Calculated properties

formula  symmetry  theory  computed E$_g$ (mBJ) [eV]
AlNaTe$_2$  I$\bar{4}$2d  mBJ  3.24